First-principles data

In₃Bi₂SbTe₉ (space group #8), ultrathin sheet, thickness of 2 layers by HSE06+D3 (remark: doubtful) => ionization energy 5.46 eV
Au₈Rh(110) surface (space group #139), 12.1 Å thick by GGA-PBEsol => work function 5.26 eV
Cu₂AgPt₉ (space group #123), neutral Pt monovacancy (VPt) (site 4 of 4), supercell size: 48 atoms by r²SCAN => mean outward shift of the defect site's first shell of neighbours -0.045 Å, largest shift of a host atom 0.128 Å
Sn₃La₄Sr₂O₂ (space group #139) by r2SCAN+rVV10 => theoretical band gap 0.00 eV